At the PBE+D3(BJ) level, a sheet of tantalum tungsten sulfide TaWS4 (Pmma, No. 51) (2L) shows an energy of cleavage of 0.59 J m⁻².
At the AM05 level, the (110) surface of titanium tin telluride TiSnTe4 (Imma, No. 74) (5.7 Å thick layer) shows a work function Φ of 4.75 eV.
According to revPBE, the (10-10) surface of In-Sn compound InSn (P6_3/mmc, No. 194) (15.9 Å thick layer) has a work function Φ of 3.92 eV.
At the DFT-LDA level, P at the C position (P_C) (site 1 of 3) in titanium tantalum carbide TiTa3C3 (R3m, No. 160) (doped with 4.76% phosphorus) shows a cell parameter a of 3.086 angstrom, a c-axis lattice parameter of 30.01 angstrom, an average bond length at the dopant site (6 nearest neighbors) of 2.330 angstrom and a change in average atomic volume of 1.649 %.
According to DFT-LDA, Bi at the Sn position (Bi_Sn) (next to 6 S) in Sn3TiS7Se (Cm, No. 8) (site fraction 1/6) (remark: doubtful: it includes the strain energy of another functional's geometry) has a substitutional energy of 1.01 eV.
According to GGA-PBE, Y2ScAlN4 (R3m) has a formation energy from the elements of -1.49 eV atom⁻¹.
At the r²SCAN level, Mg at the Cu position (Mg_Cu) in calcium copper phosphide CaCuP (P6_3/mmc, No. 194) (site fraction 1/8) shows a cell parameter a of 4.035 angstrom, a c-axis lattice parameter of 8.031 angstrom, an average bond length at the dopant site (3 nearest neighbors) of 2.415 angstrom and a change in average atomic volume of 2.709 %.
According to HSE06@PBE, a sheet of zirconium molybdenum oxide ZrMo2O8 (P-3m1, No. 164) (2L) has an electron affinity χ of 4.96 eV.